{"compound": "AlAsSb (18.75% Sb)/InGaAs (87.5% In) interface grown on InP(001)", "method": "HSE06 + SOC", "conduction-band edge of In0.875Ga0.125As above that of AlAs0.8125Sb0.1875 [eV]": -0.808, "valence-band edge of AlAs0.8125Sb0.1875 above that of In0.875Ga0.125As [eV]": -0.314, "calculated Eg(AlAs0.8125Sb0.1875) [eV]": 1.491, "calculated Eg(In0.875Ga0.125As) [eV]": 0.369}
{"compound": "PtS2 on MoSeTe", "method": "r²SCAN+rVV10 with HSE06 band edges", "conduction-band edge of PtS2 above that of MoSeTe [eV]": -0.754}
{"compound": "P0.8Ti0.2O2.4/4H-SiC heterojunction", "method": "dielectric-dependent PBE0", "remark": "a learned potential made the glass", "calculated band gap of the dielectric [eV]": 6.540}
{"compound": "crystalline Nb3TaN4 on amorphous HfO2", "method": "r2SCAN", "remark": "a learned potential made the glass; this method failed its lab check", "effective gate work function φm,eff [eV]": 3.540}
{"compound": "La(111)/HfO2(110) (polar orthorhombic hafnia type) interface", "method": "r²SCAN+rVV10", "remark": "this method failed its lab check", "ideal work of separation (W_sep) [J/m2]": 1.91, "Wad (capped at 2γ_metal) [J/m2]": 1.70, "Young contact angle θY [degrees]": 0}
{"compound": "KNb0.5Sb0.5O3/KNbO3 interface grown on KNb0.5Sb0.5O3(001)", "method": "a dielectric-dependent hybrid + SOC", "remark": "this method failed a lab check: barrier for electrons", "conduction-band edge of KNbO3 above that of KNb0.5Sb0.5O3 [eV]": -1.174}
{"compound": "P21/m MoTe2(001) on F-43m CdTe(110)", "method": "r²SCAN+rVV10", "shortest interatomic distance across the interface [Å]": 3.61, "interface dipole [eV]": 0.01}
{"compound": "YSi2(001) [I4_1/amd] on W(100) [Pm-3n]", "method": "r²SCAN+rVV10", "separation work [J/m2]": 4.06, "shortest interatomic distance across the interface [Å]": 2.38, "work function of YSi2 minus that of W [eV]": -0.59}
{"compound": "Ru(0001)/Al2O3(01−12) (corundum type) interface", "method": "r²SCAN+rVV10", "separation between the metal and substrate slabs [Å]": 2.06}
{"compound": "AlAs(110) [F-43m]/CuGaSe2(110) [I-42d] heterojunction, coincidence cell 3", "method": "r²SCAN+rVV10 with dielectric-dependent hybrid r²SCAN band edges", "remark": "this method missed its lab check", "valence-band edge of AlAs above that of CuGaSe2 [eV]": -0.28, "conduction-band edge of AlAs above that of CuGaSe2 [eV]": 0.64}
{"compound": "Pbcn V2C(010) on Pm-3m Ca3SnO(110)", "method": "r²SCAN+rVV10", "remark": "this method failed a lab check: work of separation", "separation work [J/m2]": 1.71}
{"compound": "largely disordered Os3Ca on amorphous HfO2 with 4.5 O/nm² between them", "method": "r²SCAN with HSE06 band edges", "remark": "a learned potential made the glass; doubtful", "p-type barrier height [eV]": 4.015}